Crystal  Symmetry  System  Functional  Remark  Result
Zr2N2S  P-3m1  (11-20) surface, 3.6 Å film  DFT-r2SCAN  -  specific surface energy 1.59 J m-2
La5Sn3Br  #193  -  r²SCAN+rVV10  -  electronic DOS in a window of about ±0.4 eV centered on the Fermi energy 0.766 states/eV per atom
Sr3Si5  #157  -  MGGAC  -  electronic DOS in a window of about ±0.4 eV centered on the Fermi energy 0.256 states/eV per atom
CoTeMoO6  -  neutral Mo vacancy in a sheet, 36-atom cell  DFT-HSE06  not the ground state; doubtful  VBM depth below vacuum 7.52 eV
Ir2PtNiAl4  #99  neutral aluminum monovacancy (next to 6 Al, 4 Ir and 4 Pt), 32-site supercell, all Δμ = 0 relative to the elemental phases  DFT-PBEsol  -  formation enthalpy 2.13 eV
Ca2Rh  #140  neutral rhodium monovacancy, supercell size: 24 atoms, chemical potential limit: Ca-rich  N12  doubtful: it includes the strain energy of another functional's geometry  formation enthalpy 0.27 eV
TiTaAlC  #187  manganese at the titanium position, site fraction 1/8  DFT-r2SCAN  -  unit cell dimension a 3.051 Å; c-axis lattice parameter 13.81 Å; mean dopant-site bond length (CN = 3) 2.111 Å; change in cell volume per atom -0.594 %
Mg2Si2PAs3  C2  Ge substituting for P, 1 in 4  DFT-r2SCAN  -  ΔE_sub 1.88 eV
CuGaSn3O8  Cm  neutral Cu-on-Sn antisite (site 1 of 2), 26-atom cell, from the pure elements  DFT-PBEsol  -  formation enthalpy 3.11 eV
Ca2AlSi  #38  (010) face, 19.9 Å thin film  DFT-r2SCAN  -  WF 3.41 eV
L21 TiCo2Al  -  (110) face, 8.1 Å thin film  DFT-PBEsol  -  electronic DOS in a window of about ±0.2 eV centered on the Fermi energy 0.706 states/eV per atom; maximum spin magnetic moment on a single atom 0.000 μ_B
SrCaGaSi  #38  -  HISS  -  electronic DOS in a window of about ±0.4 eV centered on the Fermi energy 0.258 states/eV per atom